Simulation summary

r2SCAN meta-GGA run on WPt5 [#123], at 10 GPa finished: relative volume variation = -3.260 %
GGA-PBEsol run on KH2PO3Te [#8] finished: θD from the mean sound velocity = 267.4 K
DFT-LDA run on Ir7Hg [#225] finished: R at 589 nm = 76.20 %, n at 589 nm = 2.324, imaginary part of the refractive index at 589 nm = 5.292, n at 193 nm = 1.255, imaginary part of the refractive index at 193 nm = 1.666
WC run on half-Heusler YNiBi, +2% biaxial strain in the (001) plane (remark: without LO-TO splitting) finished: highest phonon wavenumber at q = 0 (without LO–TO splitting) = 181 cm⁻¹
GFN1-xTB (tight binding) run on Pt8Al [#139], -1% uniaxial strain along [001] finished: strain-induced change in total energy = 0.425 meV atom⁻¹, uniaxial stress σ (positive in tension) = -0.909 GPa
PET-OMat-S (machine-learned potential) run on Al5GaAs5Se [#1] finished: lowest Γ-point phonon frequency excluding acoustic modes (imaginary reported as negative) = 60.36 cm⁻¹
WC run on Y3PtAg2 [#123] finished: DOS near EF (about ±0.2 eV) = 0.759 states/eV per atom
optB86b-vdW run on PdTlSe [C2/m] finished: DOS near EF (about ±0.2 eV) = 0.159 states/eV per atom